Calculated properties

1. thermal ALD of IrSi on Si-terminated IrSi(011) (axes b < a < c) from IrF6, then Si2H6, doses: 10 Pa for 2 s then 100 Pa for 10 s, with 5 s purges: a mean-field microkinetic model on r2SCAN+rVV10//rev-vdW-DF2 (worse than guessing on published processes) (remark: this model missed its lab check; saturation is unsure, as dense layers rebuild the surface; self-limited growth, off the film's composition; the amount may depend on the film's assumed reach) net per-cycle Ir growth at 100 °C 2.4 atoms/nm², net per-cycle Si growth at 100 °C 3.9 atoms/nm², net per-cycle Ir growth at 200 °C 6.9 atoms/nm², net per-cycle Si growth at 200 °C 12 atoms/nm², net per-cycle Ir growth at 300 °C 8.0 atoms/nm², net per-cycle Si growth at 300 °C 13 atoms/nm²
2. thermal ALD of iridium films on Ir(111) from IrF6, with HCHO as the second reactant, doses: 10 Pa for 2 s then 100 Pa for 10 s, with 5 s purges: a mean-field microkinetic model on r2SCAN+rVV10//rev-vdW-DF2 (worse than guessing on published processes) (remark: this model missed its lab check; no growth of Ir; that may be false, as this functional puts deposition too far uphill) net per-cycle Ir growth at 200 °C 0.00 atoms/nm², net per-cycle Ir growth at 300 °C 0.00 atoms/nm², net per-cycle Ir growth at 400 °C 0.00 atoms/nm²